Q: What does the RPA on formation and cohesion (on r²SCAN's orbitals) give for CaTiAs<sub>2</sub> in R-3m, no. 166?
A: The cohesive energy in the random-phase approximation is 3.99 eV/atom.